Crystal; Symmetry; Case; Theory; Remark; Formation enthalpy [eV]
ScCu9Al2; C2/m; neutral Cu vacancy (6-fold site), 36-atom cell, from the pure elements; BEEF-vdW; doubtful: it includes the strain energy of another functional's geometry; -0.7
Ru2Co3Al5; No. 123; neutral aluminum antisite on the cobalt site (Al_Co) (8-fold site), pure-element reservoirs, 40-atom supercell; r2SCAN; doubtful; 0.7
Mg4PdAg2Sn; No. 166; neutral missing silver atom (v_Ag), pure-element reservoirs, 32-atom supercell; PET-MAD-S 1.6 (machine-learned potential); -; 0.4
In2GaAl3As6; No. 156; neutral missing arsenic atom (v_As) (site 2 of 6), pure-element reservoirs, 36-atom supercell; mBEEF; doubtful: it includes the strain energy of another functional's geometry; 2.5
TaCl3Br; No. 71; neutral missing bromine atom (v_Br), pure-element reservoirs, 30-atom supercell; HSE06+D3(BJ); doubtful: it includes the strain energy of another functional's geometry; 4.2
TeAsI; No. 12; neutral missing arsenic atom (v_As), pure-element reservoirs, 36-atom supercell; SevenNet-0+D3(BJ) (machine-learned potential); -; 0.6
SnPtS3Se; No. 8; neutral sulfur antisite on the selenium site (S_Se), pure-element reservoirs, 36-atom supercell; vdW-DF-cx; doubtful: it includes the strain energy of another functional's geometry; -0.4
Mg6NiO8; No. 225; neutral native magnesium interstitial (Mg_i), pure-element reservoirs, 30-atom supercell; MS0; doubtful: it includes the strain energy of another functional's geometry; -4.1
TiNb3Co7Cu; No. 8; neutral missing cobalt atom (v_Co) (next to 6 Co), pure-element reservoirs, 36-atom supercell; r2SCAN; doubtful: the cells may be in different spin or electronic states, so their differences needn't come from the stated change; -0.3
HPN2; No. 19; neutral missing nitrogen atom (v_N) (2-fold site), pure-element reservoirs, 32-atom supercell; HSE06; -; 3.3
Li4Cl3Br; No. 221; neutral chlorine antisite on the bromine site (Cl_Br), pure-element reservoirs, 32-atom supercell; PET-OMAD-S+D3(BJ) (machine-learned potential); -; -0.5
VTiTaO6; No. 102; neutral vanadium antisite on the titanium site, pure-element reservoirs, 36-atom supercell; HSE06; doubtful: it includes the strain energy of another functional's geometry; 2.2
Al5PAs2Sb2; R3m; neutral Al vacancy (site 1 of 5), 40-atom cell, from the pure elements; HSE06; doubtful: it includes the strain energy of another functional's geometry; 4.1
Ga2AlB5N8; No. 6; neutral missing boron atom (v_B) (site 2 of 5), pure-element reservoirs, 32-atom supercell; PBEsol; -; 6.5
Ge8SSe3Te4; No. 6; neutral missing germanium atom (v_Ge) (site 4 of 8), pure-element reservoirs, 32-atom supercell; MACE-MPA-0 (machine-learned potential); doubtful: it includes the strain energy of another functional's geometry; 0.0
D019 Mg3Y; P63/mmc; neutral Mg interstitial, 24-atom cell, Mg-rich; MACE-MPA-0 (machine-learned potential); -; 1.3
Cu3FeSe4; No. 215; neutral missing selenium atom (v_Se), pure-element reservoirs, 32-atom supercell; PBEsol; -; 2.3
TaPO5; No. 129; neutral missing phosphorus atom (v_P), pure-element reservoirs, 28-atom supercell; HSE06; doubtful: it includes the strain energy of another functional's geometry; 17.4
Ge2BiSbSe5; No. 8; neutral missing antimony atom (v_Sb), pure-element reservoirs, 36-atom supercell; r2SCAN; -; 1.3
ScGaAlN3; No. 36; neutral missing nitrogen atom (v_N) (next to 2 Al and 2 Ga), pure-element reservoirs, 24-atom supercell; r2SCAN; -; 4.7
Zr2Pd9Cu; No. 123; neutral missing palladium atom (v_Pd) (site 4 of 4), pure-element reservoirs, 24-atom supercell; HSE06; doubtful: it includes the strain energy of another functional's geometry; 1.9
TiNbRu2; P4/mmm; neutral Nb vacancy, 32-atom cell, from the pure elements; PET-OMat-S (machine-learned potential); -; 1.5
In2GaAsSb2; No. 115; neutral gallium antisite on the indium site (Ga_In) (site 1 of 2), pure-element reservoirs, 24-atom supercell; LDA; doubtful: it includes the strain energy of another functional's geometry; 0.1
ZnGaAlSe3Te; No. 1; neutral zinc antisite on the gallium site (Zn_Ga), pure-element reservoirs, 35-atom supercell; LDA; doubtful: it includes the strain energy of another functional's geometry; 0.8
BaGa4O7; C2/c; neutral Ga vacancy (site 2 of 2), 24-atom cell, from the pure elements; LDA; doubtful: it includes the strain energy of another functional's geometry; 11.0
Ti3SiO8; No. 10; neutral missing oxygen atom (v_O) (site 2 of 4), pure-element reservoirs, 48-atom supercell; HSE06; doubtful: it includes the strain energy of another functional's geometry; 5.1
SnSi10C; No. 6; neutral silicon antisite on the carbon site (Si_C), pure-element reservoirs, 72-atom supercell; LDA; doubtful: it includes the strain energy of another functional's geometry; -2.0
Zr4GeSi; No. 124; neutral interstitial hydrogen (H_i), pure-element reservoirs, 24-atom supercell; HSE06; doubtful: it includes the strain energy of another functional's geometry; -1.1
Cs3KAg2Sb2; No. 6; neutral antimony antisite on the silver site (Sb_Ag), pure-element reservoirs, 32-atom supercell; HSE06; -; 0.4
Ba3Sc2NbO9; P-3m1; neutral Ba vacancy (site 1 of 2), 30-atom cell, from the pure elements; HSE06; doubtful: it includes the strain energy of another functional's geometry; 10.7
Ti8AlC4; I4/m; neutral Ti vacancy (site 2 of 2), 26-atom cell, from the pure elements; HSE06; doubtful: it includes the strain energy of another functional's geometry; 5.0
MgFeCr4O8; No. 44; neutral interstitial hydrogen (H_i), pure-element reservoirs, 28-atom supercell; r2SCAN; -; 1.8